In the lab, NiSi (Pnma) shows a work function of 4.82 eV. With DFT (LDA), we obtain for MnP-type NiSi(100) surface (5.2 Å slab) a work function of 5.12 eV.
With TPSS, we obtain for orthorhombic VScGe2(100) surface (Pmn21) (3.7 Å slab) a work function of 4.11 eV.
Calculations on tetragonal NbTiO4(100) surface (I-4m2) (5.9 Å slab) with DFT-PBE yield a work function of 3.47 eV.
With SCAN, we obtain for monoclinic RhSi(010) surface (P21/c) (6.9 Å slab) a work function of 4.69 eV.
Calculations on O3-type CrNaS2(11-20) surface (3.5 Å slab) with DFT-PBEsol yield a work function of 3.86 eV.
In experiments on WN (phase not stated), the work function is 5 eV (capacitor top electrode material). Calculations on delta-WN(11-20) surface (P-6m2) (8.5 Å slab) with DFT (r2SCAN) yield a work function of 4.49 eV.
Calculations on orthorhombic ordered Hf0.5Ti0.5Si2(010) surface (Amm2) (5.4 Å slab) with BLYP yield a work function of 3.86 eV.
With PW91, we obtain for a neutral Sb-on-Te antisite defect (SbTe) (3-fold site) in a sheet of Sb2Te3 (in-plane strain ε_xx = ε_yy = -2%, 45 atoms per cell) a work function of 4.87 eV.